Computed values

Calculations on Na6O(PO4)I (#216) with DFT-r2SCAN yield a P 3p electron count per atom (filled states) of 1.1, a P 3p-band center vs. VBM (occupied states) of -5.62 eV, an O 2p electron count per atom (filled states) of 5.2, an O 2p-band center vs. VBM (occupied states) of -2.59 eV, an I 5p electron count per atom (filled states) of 5.6 and an I 5p-band center vs. VBM (occupied states) of -2.42 eV.
Calculations on ordered Sr0.5Ca2.5Mn2GaO8 (#6) with r2SCAN+U yield a 11 component of the elastic stiffness tensor in Voigt notation of 247 GPa, a 12 component of the elastic stiffness tensor in Voigt notation of 111 GPa, a 13 component of the elastic stiffness tensor in Voigt notation of 78.4 GPa, a 22 component of the elastic stiffness tensor in Voigt notation of 210 GPa, a 23 component of the elastic stiffness tensor in Voigt notation of 139 GPa and a 33 component of the elastic stiffness tensor in Voigt notation of 260 GPa.